Computed values

PBEsol run on Hf3WO8 (Cmmm) (remark: doubtful) finished: formation energy = -3.08 eV per atom
PET-OMat-S (machine-learned potential) run on TiZrGe2 (Pmn2_1) finished: bulk modulus = 123 GPa
r2SCAN run on CdMgAg4La2 (P4/mmm) finished: lowest optical phonon at the zone centre (negative if imaginary) = -26.75 cm⁻¹
r2SCAN run on GeC (P3m1), -1.5% biaxial strain in the (0001) plane finished: energy relative to the unstrained cell = 8.783 meV/atom, mean in-plane stress, positive in tension = -8.144 GPa